Computed values

Si(100)-(2×1), with one H on each dimer atom, etch step (*Si)2Si(OH)2 + H2O(g) + H2O(g) → (*Si)Si(OH)3 + *SiH + H2O(g) (H2O breaking the Si-Si back bond, with a second H2O as the proton's relay; once the site has reacted with 1 H2O), 1.18 nm² cell by rev-vdW-DF2//r2SCAN+rVV10 (remark: r2SCAN+rVV10 missed its lab check on barriers) → intrinsic barrier from the adsorbed state 1.48 eV, E$_{TS}$ − E$_{separated}$ reactants 0.48 eV, reverse activation energy from the adsorbed products 1.46 eV
a-SiO$_{2}$, surface OH number density = 4.1 per nm², etch step (*O)2SiF2 + HF(g) → (*O)SiF3 + *OH (HF breaking the Si-O back bond; once the site has reacted with 1 HF), at a site where one Si atom starts bonded to F at 1.57, F at 1.57, O at 1.61, O at 1.61 Å, 1.45 nm² cell by ωB97M-V//r2SCAN+rVV10 with a CCSD(T) cluster correction (remark: r2SCAN+rVV10 missed its lab check on barriers; one patch of a glass that a learned potential made; one site of one small amorphous model; the surface is metastable, as it has a lower form) → intrinsic barrier from the adsorbed state 1.63 eV, E$_{TS}$ − E$_{separated}$ reactants 0.98 eV, activation energy of the reverse reaction 1.49 eV